{"compound": "BeHg5Te6", "space_group": "Cm, no. 8", "method": "DFT (PBEsol)", "Hill-averaged shear modulus G_H [GPa]": 16.01, "Young's modulus E in the Hill approximation [GPa]": 42.82, "Poisson's ratio (Hill)": 0.338, "longitudinal acoustic velocity (polycrystalline average) [km s⁻¹]": 2.914, "polycrystalline transverse sound velocity [km s⁻¹]": 1.443, "θ_D from the mean sound velocity [K]": 151.9}
{"compound": "CaMgCu", "space_group": "P4/nmm, no. 129", "method": "optB88-vdW", "density of states N(E) averaged over approximately E_F ± 0.4 eV [states/eV per atom]": 0.585}
{"compound": "Cr2CoB2", "space_group": "P4/mbm", "system": "(101) surface, 5.2 Å film", "method": "r²SCAN+rVV10", "workfunction [eV]": 4.2}
{"compound": "Fe7Co2", "space_group": "P-3m1", "system": "(0001) surface, 7.3 Å film", "method": "r²SCAN+rVV10", "magnetic moment per atom [μ_B/atom]": 2.6}
{"compound": "SrMg2PtSi (100)", "space_group": "I4mm, no. 107", "system": "6.6 Å slab", "method": "r2SCAN meta-GGA", "surface energy γ [J/m2]": 1.1}
{"compound": "Ta3CrAl2C2", "space_group": "P3m1, no. 156", "method": "HSE06 hybrid DFT", "density of states N(E) averaged over approximately E_F ± 0.4 eV [states/eV per atom]": 0.277}
{"compound": "η-AuSn4", "space_group": "Ccce, no. 68", "method": "DFT (PBEsol)", "density of states N(E) averaged over approximately E_F ± 0.4 eV [states/eV per atom]": 0.431}
{"compound": "AgCuZn2", "space_group": "R-3m", "method": "MACE-MPA-0 (machine-learned potential)", "Hill-averaged shear modulus G_H [GPa]": 29.81, "Young's modulus E in the Hill approximation [GPa]": 80.78, "single-crystal elastic constant C11 [GPa]": 136.1, "single-crystal elastic constant C12 [GPa]": 70.40, "single-crystal elastic constant C13 [GPa]": 63.46, "single-crystal elastic constant C33 [GPa]": 171.4}